Computed values

We ran MACE-MPA-0 (machine-learned potential) on ScHfRuFe (F-43m, No. 216) and found that its formation energy is -0.46 eV/atom.
When CeCo2P2 (I4/mmm) is calculated with DFT-LDA (remark: doubtful: it includes the strain energy of another functional's geometry), the formation energy is -1.11 eV/atom.